Formula & Case & Functional & Remark & Result \\
\hline
W(CH3NCH2)(N(CH3)2) adsorbed on Si-terminated tetragonal WSi2(112) & - & rev-vdW-DF2 & - & net Bader charge on the adsorbate -0.93 e; work function change on adsorption (one adsorbate per 1.24 nm²) -1.06 eV; highest harmonic wavenumber of the adsorbate 3013 cm-1 \\
bare Si(100) p(2x2) slab with tilted dimers & one impact of a neutral 15 eV Ar atom, 0° off-normal, 0 K slab, initial line of flight 1.79 Å from Si in the top layer and 0.84 Å from Si at z = 1.4 Å, depth z positive into the slab from the outermost host atom & r2SCAN molecular dynamics & one trajectory, not a mean & gain in potential energy (at 1.3 fs) 0.00 eV; gain in potential energy (at 8.9 fs) 0.11 eV; gain in potential energy (at 16.6 fs) 0.56 eV; gain in potential energy (at 24.5 fs) 1.74 eV; gain in potential energy (at 33 fs) 3.76 eV; gain in potential energy (at 42.6 fs) 5.53 eV \\
reaction Ru(Cp)* + O* → Ru(cyclo[CCHCHCHCH])* + OH* on Ru(0001) & - & r2SCAN+rVV10//rev-vdW-DF2 & this method puts whole depositions too far uphill & reaction energy (each species adsorbed separately) 0.54 eV \\
reaction Si(OH)3-SiH3 + H2O (Si-Si cleavage, aqueous, Si cluster model) & 1 further explicit water, in pure water, associative path & ωB97M-V/C-PCM//B3LYP-D4 & this method missed its lab check; in ωB97M-V/SMD it lies below a neighboring minimum, so is no barrier from that side & Gibbs energy of the first transition state relative to the separated reactants (Si-O forms, 25 °C) 66.1 kJ/mol \\